According to DFT-LDA, trigonal MoVC2(10-10) (space group P-3m1, trigonal) (9.9 Å thin film) has a density of electronic states g(E) within roughly 0.2 eV on either side of the Fermi level of 0.586 states/eV per atom.
According to r2SCAN meta-GGA, tetragonal HfZrCSi(110) (space group P4/mmm, tetragonal) (10.0 Å thin film) has a density of electronic states g(E) within roughly 0.2 eV on either side of the Fermi level of 0.156 states/eV per atom.
At the HSE06 hybrid DFT level, monoclinic ZnInGa(001) (space group C2/m, monoclinic) (11.9 Å thin film) (remark: doubtful) shows a density of electronic states g(E) within roughly 0.2 eV on either side of the Fermi level of 0.319 states/eV per atom.
At the r2SCAN meta-GGA level, tetragonal Y3Cu2Al (space group P4/mmm, tetragonal) shows a density of electronic states g(E) within roughly 0.2 eV on either side of the Fermi level of 0.571 states/eV per atom.
According to SG4, CaYS2 (space group P63/mmc) has a density of electronic states g(E) within roughly 0.2 eV on either side of the Fermi level of 0.343 states/eV per atom.
According to r2SCAN meta-GGA, the (010) surface of TaNbN (space group P21/m) (4.6 Å film) has a density of electronic states g(E) within roughly 0.2 eV on either side of the Fermi level of 0.643 states/eV per atom.
At the DFT (PBEsol) level, monoclinic La6CO5(010) (space group C2/m, monoclinic) (5.5 Å thin film) shows a density of electronic states g(E) within roughly 0.2 eV on either side of the Fermi level of 0.668 states/eV per atom.
According to HSE12s, orthorhombic IrAl3(010) (space group Cmcm, orthorhombic) (9.5 Å thin film) has a density of electronic states g(E) within roughly 0.2 eV on either side of the Fermi level of 0.297 states/eV per atom.
At the r2SCAN meta-GGA level, monoclinic SrSb2(010) (space group P21/m, monoclinic) (10.8 Å thin film) shows a density of electronic states g(E) within roughly 0.2 eV on either side of the Fermi level of 0.679 states/eV per atom.
According to HSEsol, rhombohedral Ba2PtAl(11-20) (space group R3m, rhombohedral) (8.9 Å thin film) has a density of electronic states g(E) within roughly 0.2 eV on either side of the Fermi level of 0.554 states/eV per atom.
According to HSE06 hybrid DFT, a (100)-oriented film of dititanium carbide (with a thickness of about 10 Å) has a density of electronic states g(E) within roughly 0.2 eV on either side of the Fermi level of 0.641 states/eV per atom.
According to r2SCAN meta-GGA, trigonal Mo2CoNi2Si4(11-20) (space group P-3m1, trigonal) (5.6 Å thin film) has a density of electronic states g(E) within roughly 0.2 eV on either side of the Fermi level of 0.771 states/eV per atom.
At the DFT-LDA level, orthorhombic Ba2Cu3O5(100) (space group Cmmm, orthorhombic) (4.0 Å thin film) shows a density of electronic states g(E) within roughly 0.2 eV on either side of the Fermi level of 0.651 states/eV per atom.
At the r²SCAN+D3(BJ) level, tetragonal Cu2PS4(101) (space group I-42m, tetragonal) (13.8 Å thin film) shows a density of electronic states g(E) within roughly 0.2 eV on either side of the Fermi level of 0.872 states/eV per atom.
At the DFT (PBEsol) level, the (110) surface of NbIr8 (space group I4/mmm) (5.8 Å film) shows a density of electronic states g(E) within roughly 0.2 eV on either side of the Fermi level of 1.214 states/eV per atom.
At the r²SCAN+SOC level, orthorhombic CaYZn4(100) (space group Immm, orthorhombic) (8.8 Å thin film) shows a density of electronic states g(E) within roughly 0.2 eV on either side of the Fermi level of 0.799 states/eV per atom.
According to HSE03, tetragonal LaCoGe3(100) (space group I4mm, tetragonal) (4.3 Å thin film) has a density of electronic states g(E) within roughly 0.2 eV on either side of the Fermi level of 0.696 states/eV per atom.
According to AM05, monoclinic Pd4CuSn(010) (space group C2/m, monoclinic) (12.9 Å thin film) (remark: doubtful) has a density of electronic states g(E) within roughly 0.2 eV on either side of the Fermi level of 0.419 states/eV per atom.
At the DFT-LDA level, Sc6PtTe2 (space group P-62m) shows a density of electronic states g(E) within roughly 0.2 eV on either side of the Fermi level of 1.285 states/eV per atom.
At the DFT (PBEsol) level, cubic Ta2WMn(110) (space group Fm-3m, cubic) (11.1 Å thin film) shows a density of electronic states g(E) within roughly 0.2 eV on either side of the Fermi level of 0.864 states/eV per atom, a spin polarization ratio near the Fermi energy of 1.94 % and a maximum atom-resolved spin moment of 2.100 μ_B.
According to r2SCAN meta-GGA, Hf2IrCo2 (space group P4/mbm) has a density of electronic states g(E) within roughly 0.2 eV on either side of the Fermi level of 0.757 states/eV per atom.
At the DFT (PBEsol) level, ZrNiSi (space group P63mc) shows a density of electronic states g(E) within roughly 0.2 eV on either side of the Fermi level of 0.262 states/eV per atom, a Voigt–Reuss–Hill shear modulus of 97.83 GPa, an E_VRH of 245.8 GPa, a stiffness matrix element C11 of 300.1 GPa, a stiffness matrix element C12 of 109.8 GPa and a stiffness matrix element C13 of 115.9 GPa.
According to HISS, rhombohedral Cu4Al3 (space group R3m, rhombohedral) has a density of electronic states g(E) within roughly 0.2 eV on either side of the Fermi level of 0.187 states/eV per atom.
According to HSE06 hybrid DFT, the (010) surface of PdPt3Ge2 (space group Pmc21) (15.2 Å film) has a density of electronic states g(E) within roughly 0.2 eV on either side of the Fermi level of 0.198 states/eV per atom.
At the r2SCAN meta-GGA level, hexagonal Mg2Tl(10-10) (space group P-62m, hexagonal) (7.0 Å thin film) (remark: doubtful) shows a density of electronic states g(E) within roughly 0.2 eV on either side of the Fermi level of 0.246 states/eV per atom.
According to GAM, hexagonal HfZrN2 (space group P63/mmc, hexagonal) has a density of electronic states g(E) within roughly 0.2 eV on either side of the Fermi level of 0.087 states/eV per atom.
At the r²SCAN+SOC level, trigonal SrMgAu2Ge2(11-20) (space group P-3m1, trigonal) (11.1 Å thin film) (remark: doubtful) shows a density of electronic states g(E) within roughly 0.2 eV on either side of the Fermi level of 0.440 states/eV per atom.
At the r2SCAN meta-GGA level, tetragonal Ca3Y(100) (space group P4/nmm, tetragonal) (9.4 Å thin film) shows a density of electronic states g(E) within roughly 0.2 eV on either side of the Fermi level of 1.406 states/eV per atom.
According to SG4, tetragonal TaRu5Si4(101) (space group P4/mmm, tetragonal) (5.7 Å thin film) has a density of electronic states g(E) within roughly 0.2 eV on either side of the Fermi level of 0.849 states/eV per atom.
At the r2SCAN meta-GGA level, the (010) surface of Mn2Co3Al (space group Cmmm) (5.9 Å film) shows a density of electronic states g(E) within roughly 0.2 eV on either side of the Fermi level of 0.682 states/eV per atom, a spin polarization ratio near the Fermi energy of -33.04 % and a maximum atom-resolved spin moment of 3.603 μ_B.
According to DFT (PBEsol), VMoRu (space group P4/nmm) has a density of electronic states g(E) within roughly 0.2 eV on either side of the Fermi level of 0.732 states/eV per atom, a Voigt–Reuss–Hill shear modulus of 109.2 GPa, an E_VRH of 287.5 GPa, a stiffness matrix element C11 of 444.8 GPa, a stiffness matrix element C12 of 163.8 GPa and a stiffness matrix element C13 of 183.6 GPa.
At the r2SCAN meta-GGA level, tetragonal AuCuIn4(101) (space group P4/mmm, tetragonal) (11.1 Å thin film) shows a density of electronic states g(E) within roughly 0.2 eV on either side of the Fermi level of 0.438 states/eV per atom.